Calculated properties

Task: estimate the HSE06 ΔSCF on r²SCAN+rVV10 geometries result for a surface O atom (bonded to H, and to Si of the adsorbate; accepting an H bond from O, donating an H bond to O; 0.8 Å below the adsorbate-free surface's top heavy atom) beside reacted SiH2 (turned into H3OSi (with OH from the slab, on O)) on amorphous HfO2 surface with OH at an areal density of 6.7 nm⁻² (areal coverage of 0.84 per square nanometer) (remark: its lab check passed, but had no case like this; one small patch, and a learned potential made the glass; other products may be lower).
Answer: O 1s core-level binding energy (CLBE, from the surface's pre-adsorption vacuum level, aligned to one measured peak) 536.23 eV and XPS chemical shift of O 1s from the substrate component 1.88 eV